orthorhombic ordered InSe0.5S0.5 (110) [Pmn21], slab thickness = 3.8 Å by vdW-DF3-opt1 -> theoretical band gap Eg 1.0 eV
Sn3ZnO4 [Amm2], sheet, 2 layers by rVV10 -> mh* (harmonic average over directions) 1.259 m0
Cu3AsSe4 [I-42m], W substituting for Cu (site 2 of 2), 1 in 12 by HSE -> DOS within ~0.4 eV of EF 0.276 states/eV per atom
monoclinic Fe5Hf6Ni [C2/m], cobalt-for-iron substitution (site 2 of 3), 1 out of 10 by r²SCAN -> spin polarisation in the vicinity of the Fermi level 16.58 %, highest spin magnetic moment among all atomic sites 1.253 μB
monoclinic ordered In0.5Ga1.5Te5 [Cm] by r²SCAN+D3(BJ) -> CBM effective mass 0.31 m0
alpha-zinc phosphide [P42/nmc], bismuth-for-zinc substitution (site 3 of 3), 1 out of 24 by GGA-PBEsol -> energy of substitution 1.9 eV
PbFe2P4O14 [P-1], neutral O vacancy (site 5 of 7), 42-atom cell by r²SCAN (remark: not the ground state) -> net μ_spin per cell 20 μB, highest spin magnetic moment among all atomic sites 4.130 μB
IrBiSb [P21/c] by GGA-PBEsol -> GH 63.64 GPa, E_VRH 161.6 GPa, Poisson's ratio νH in the Hill approximation 0.269, polycrystalline longitudinal elastic wave velocity vl 4.029 km s⁻¹, polycrystalline shear wave velocity 2.263 km s⁻¹, Debye temperature derived from elastic moduli 262.5 K
Sc2SnZn2, (100)-oriented film, film thickness ~10 Å, plane indexed on the ordered lattice, Hf replacing the outermost Sc atoms by GGA-PBEsol -> electron work function 4.0 eV
Ni2AuZn [Pmmn], (100) surface, 6.4 Å film by r²SCAN -> DOS within ~0.2 eV of EF 1.145 states/eV per atom
elpasolite Cl6Cs2NaU, bromine-for-chlorine substitution, 1 out of 18 by HSE (remark: doubtful) -> theoretical energy gap between occupied and unoccupied states 2.935 eV
tetragonal Pt2Rh (001) [I41/amd], slab thickness = 11.6 Å by HISS -> electron work function 5.7 eV
cubic Ba6PdSr2 [Fm-3m], neutral interstitial nitrogen, periodic cell with 36 atoms by r²SCAN (remark: doubtful: the moment doesn't fit the electron count, so bands are partly filled on this k-mesh) -> net μ_spin per cell 2.263 μB, highest spin magnetic moment among all atomic sites 0.038 μB
orthorhombic Co3MoW2 [Pmm2] by GGA-PBEsol -> DOS within ~0.4 eV of EF 1.175 states/eV per atom
monoclinic BiIO3Te [P21/c], antimony-for-bismuth substitution, 1 out of 4 by r²SCAN+D3(BJ) -> energy of substitution 0.5 eV
monoclinic Ag2Co2Cu3 (001) [C2/m], slab thickness = 11.8 Å by PBEsol+DMFT -> max. long-lived d moment (PM state) 1.252 μB, max. instantaneous d moment 1.712 μB, mass enhancement m*/m 3.985
thortveitite-type calcium pyroarsenate, phosphorus-for-arsenic substitution, 1 out of 6 by DD-RSH-CAM -> theoretical largest energy gap near the Fermi level 8.347 eV, theoretical energy gap between occupied and unoccupied states 8.347 eV
thortveitite-type scandium pyrogermanate [C2/m] by HSE -> theoretical largest energy gap near the Fermi level 6.360 eV, theoretical energy gap between occupied and unoccupied states 6.360 eV
tetragonal Nb3Si2 [P4/mbm] by r²SCAN -> DOS within ~0.2 eV of EF 0.599 states/eV per atom
Ga3Al2As2Sb3 [I-4m2] by PBEsol+D3(BJ) (remark: doubtful: the gap is so narrow that the bands may be inverted) -> CBM effective mass 0.03 m0
cadmium silicon phosphide chalcopyrite by WC -> theoretical band gap Eg 1.2 eV; vs experiment: band gap = 2.2 eV (chalcopyrite, 298 K)
trigonal ordered InP0.75As0.25 (11-20) [P3m1], slab thickness = 10.5 Å by PBEsol+D3(BJ) -> ionization potential (IP) 5.2 eV
monoclinic Cl4OsSc4 (110) [C2/c], slab thickness = 15.9 Å by HSE -> theoretical min. direct gap 1.464 eV
cubic CaSnZn (110) [F-43m], slab thickness = 4.7 Å by HSE (remark: doubtful) -> DOS within ~0.2 eV of EF 0.208 states/eV per atom
Heusler Pd2SnTb (110), slab thickness = 4.7 Å by PET-OMat-S (machine-learned potential) -> surface energy per unit area 0.8 J m⁻²
hexagonal Te2Ti6Zn [P-62m] by GGA-PBEsol -> minimum optical phonon frequency ω_min at the Γ point (imaginary modes negative) 91.45 cm⁻¹
CrB-type zirconium monosilicide, nickel-for-silicon substitution, 1 out of 12 by r²SCAN+rVV10 -> DOS within ~0.4 eV of EF 0.417 states/eV per atom
monoclinic Ca2LiO6Ru [P21/c], neutral calcium vacancy, 40-atom supercell, referenced to the pure elements by r²SCAN -> E_form 8.6 eV
Al2GaB3N6 [P31m] by LDA -> mh* (harmonic average over directions) 0.855 m0
LaSc3Al8 [Cm], Mg substituting for Sc (next to 12 Al, 3 La and 1 Sc), 1 in 9 by GGA-PBEsol -> energy of substitution 1.0 eV
Rb2AuCuTe2 [C2/m], (010) surface, 8.1 Å film by LDA -> conduction band minimum below the vacuum level 3.4 eV
monoclinic ordered Sn0.375Ge0.4375Si0.1875 [Pm] by MS1 -> theoretical energy gap between occupied and unoccupied states 0.000 eV